DFT results

Crystal & Case & Theory & Remark & Result \\
\hline
amorphous indium gallium zinc oxide with an atomic ratio of In:Ga:Zn = 1:3:2 & In atom (neighbours O at 2.10, 2.10, 2.10, 2.15 and 2.27 Å; nearest metal Ga at 2.98 Å; 4.73 Å from the defect) at an O vacancy (charge +1; the missing O was bonded to 1 In and 2 Ga; nearest metals In at 2.1 Å, Ga at 2.1 Å, Ga at 2.8 Å, Ga at 3.2 Å and Ga at 3.3 Å) & r²SCAN & a learned potential made the glass; it may ionize in a larger cell; this form is never the stable one in HSE06 & s-channel spin population in the atom's projector augmented-wave sphere 0.009 electrons; α minus β p-electron population in the atom's PAW sphere 0.003 electrons; on-site d spin population (PAW sphere) 0.001 electrons \\
initially bare Si0.5Ge0.5(100), with buckled dimers (p(2×2)), after adsorbing 1.6 F per nm² & 1.23 nm² cell & r²SCAN+rVV10 & one random arrangement of the alloy & no. of broken back bonds (whole cell) 0.0 \\
Ru(0001) (clean surface) & reaction Ti(NMe2)4 → C8H23N4Ti* + H* (by C-H scission; Ti(NMe2)4 = tetrakis(dimethylamido)titanium) at a full inhibitor layer of acetylacetone (enol) (bound by Hacac → C5H7O2* + ½ H2; 2.5 per nm²), A = 1.57 nm² per cell & optB88-vdW//r²SCAN+rVV10 & not checked against measurements; the inhibitors move aside, over an unknown barrier & ETS relative to the separated reactants 0.52 eV; surface reaction barrier starting from the adsorbed state 1.63 eV; change in transition-state energy on inhibition, inhibited minus uninhibited, most favourable site on each surface 3.05 eV \\
β-Si3N4(0001) with 6.0 NH2 and 6.0 NH per nm² & band of the Mo-N stretch of NH2 bonded to Mo (one mode per cell) at the reacting site after the step N-MoF5* + NH3 → N-MoF4(NH2)* + HF (earlier: MoF6 binds at N-H and loses F as HF; one surface proton had also moved), 1.5 nm² cell & PBEsol & the product may have lower forms & average bond length for the stretching mode 1.932 Å \\
aqueous conversion of [Cu(C2H8N2)2(H2O)2]²⁺ (octahedral, doublet, ligand bound by 4 amine N) to [Cu(C2H8N2)2]²⁺ (square planar, doublet, ligand bound by 4 amine N) & balanced by liquid water; ligand, in any protonation state: ethylenediamine & PBE0-D3(BJ)/SMD//B3LYP-D4 with no outer waters & not checked against measurements & standard-state Gibbs free energy change (25 °C) -0.4 kJ/mol \\
α-cristobalite SiO2(101) with 4.9 single silanols per nm² & reaction O-HfBr3* + NH3 → O-HfBr2(NH2)* + HBr (co-reactant's ligand exchange; following O-H* + HfBr4 → O-HfBr3* + HBr; the grafted Hf is bonded to one O and one OH of the surface), 1.63 nm² cell & r²SCAN+rVV10 & - & ZPE correction to the activation barrier, relative to the adsorbed state -0.26 eV; zero-point correction to ETS, with the separated reactants as the zero of energy -0.13 eV; zero-point vibrational contribution to ΔE_ads in the pre-reaction state 0.14 eV; ZPE(separated products) − ZPE(separated reactants) -0.10 eV \\
single F atom inserted into amorphous W₂N & average over simulation cells, without tunneling correction & r²SCAN + harmonic transition-state theory & not checked against measurements; the glass itself settled at a site, which makes this unsure; a most stable site has a host atom moved to another place, and a lower one may have been missed; a cell of the glass isn't fully settled; leaves out a cell with no converged saddle; for H in metallic glasses such barriers are mostly above the measured ones; a learned potential made the glass; may be off by several orders of magnitude & decimal logarithm of diffusivity D in m²·s⁻¹ at T = 25 °C -56.1; decimal logarithm of diffusivity D in m²·s⁻¹ at T = 100 °C -46.2; decimal logarithm of diffusivity D in m²·s⁻¹ at T = 400 °C -28.6 \\
(112̄5) twin GB in MoP (WC prototype) & - & r²SCAN & not checked against measurements & grain boundary energy per unit area 2.086 J/m²; excess volume per unit interface area 0.41 Å \\